First-principles data

Al₆Zn₃ZrHf₂ [No. 12]
functional: DFT (PBEsol)
energy of formation: -0.43 eV/atom